DFT results

formula; symmetry; theory; calculated energy gap [eV]; experiment
orthorhombic Ga2CaS4; Fddd; HSE; 3.95; band gap 4.2 eV (orthorhombic)
hexagonal In2PtMg3La3; P-62m; r²SCAN; 0.00; -